{"formula": "γ′-Ni3Al", "xc": "HSE12s", "calculated electronic band gap [eV]": 0.00, "experiment": "band gap 0 eV (Cu3Au type, a metal, no gap)"}
{"formula": "LuLi4", "sg": "I4/m, #87", "xc": "HSE03", "calculated electronic band gap [eV]": 0.00}
{"formula": "NiPdIn2", "sg": "Pmmm, #47", "case": "ordered Pmmm structure", "xc": "optB86b-vdW", "calculated electronic band gap [eV]": 0.00}
{"formula": "AgAlSe2O8", "sg": "C2/m, #12", "case": "at 4 gigapascals", "xc": "TPSS", "calculated electronic band gap [eV]": 2.06}